Calculated properties

FeZn [P4/mmm, #123], (110) slab by DFT-r2SCAN => surface energy per unit area 1.84 J m⁻²
BaAg2Sn2 [I4/mmm], (102) surface by DFT-r2SCAN => surface energy per unit area 0.67 J m⁻²
Ni3InN [Pm-3m], (100) surface, no spin by DFT-r2SCAN => surface energy per unit area 1.29 J m⁻²
LuHgIn [P-62m, #189], (10-12) slab by DFT-r2SCAN => surface energy per unit area 0.97 J m⁻²
HoBiO3 [R3c], (10-10) surface by DFT-r2SCAN => surface energy per unit area 0.98 J m⁻²
ZnGa₂GeN₄ [I-42m, #121], (102) slab by DFT-r2SCAN => surface energy per unit area 2.03 J m⁻²
Ac2GeO5 [Pnma], (101) surface by DFT-r2SCAN => surface energy per unit area 0.94 J m⁻²
Y2Mg3Zn3 [R3m], (12-38) surface by DFT-r2SCAN => surface energy per unit area 1.23 J m⁻²
CaTi(BO₃)₂ [R-3, #148], (10-14) slab by DFT-r2SCAN => surface energy per unit area 0.81 J m⁻²
Y₂Ir₃Si [R-3m, #166], (11-23) slab by DFT-r2SCAN => surface energy per unit area 1.77 J m⁻²
ZnSnAsP [I2₁2₁2₁, #24], (001) slab by DFT-r2SCAN => surface energy per unit area 0.74 J m⁻²
Tl₃AsSe₄ [Pnma, #62], (111) slab by DFT-r2SCAN => surface energy per unit area 0.15 J m⁻²
ordered Sr₀.₂₅Ca₀.₇₅O [Pm-3m, #221], (310) slab by DFT-r2SCAN => surface energy per unit area 0.97 J m⁻²
tetragonal ZrO₂, (102) slab by r²SCAN+rVV10 => surface energy per unit area 1.74 J m⁻² [experiment: ZrO2 (tetragonal, P42/nmc): mean surface energy 0.9 J/m² (powder, nanostructure, surface enthalpy, nanocrystalline, area from XRD crystallite size, oxide melt solution calorimetry)]
Sr2LuPt7P3 [I-4m2], (116) surface by DFT-r2SCAN => surface energy per unit area 1.07 J m⁻²
Y2Co3Al9 [Cmcm], (010) surface, no spin by DFT-r2SCAN => surface energy per unit area 1.73 J m⁻²